a-InGaO (In:Ga = 1:1), O atom (bonded to 3 Ga; 3.01 Å from the defect) at an O vacancy (charge +2; the missing O was bonded to 1 In and 2 Ga; nearest metals Ga at 1.9 Å, Ga at 2.1 Å, In at 2.4 Å, In at 3.4 Å and In at 3.6 Å) | DFT-r2SCAN (remark: such values missed their lab check; a learned potential made the glass) | ¹⁷O QCC (C_Q): 6.23 MHz | EFG asymmetry parameter η: 0.25
bare W(110), ordered monolayer of the phosphonic acid C6H2F5O3P (R-PO(OH)2 → RPO3H* + ½ H2, R = pentafluorophenyl) | r2SCAN+rVV10 on rev-vdW-DF2 geometries (remark: this kind of calculation missed its lab check) | most stable coverage by energy per molecule (among 2.83, 3.54 and 4.04): 4.04 molecules/nm²